Calculated properties

| Formula | Symmetry | Method | Remark | Enthalpy of mixing ΔH_mix from the C2/m end members Pb₅SSe₄ and Pb₅TeSe₄ [meV/atom] |
|---|---|---|---|---|
| Pb₁₀TeSSe₈ | P1̄ | MS0 | doubtful: it includes the strain energy of another functional's geometry | 3.366 |